Calculated properties

Crystal & Space group & System & Method & Remark & E_form (EF at midgap) [eV] & Lowest-formation-energy charge state at midgap [e] \\
\hline
TiZrPb2O6 & R3m & P interstitial, with the pure elements as reservoirs & rev-vdW-DF2 with HSE06 band edges & a lower state may be missing; not checked against measurements & 1.23 & 3 \\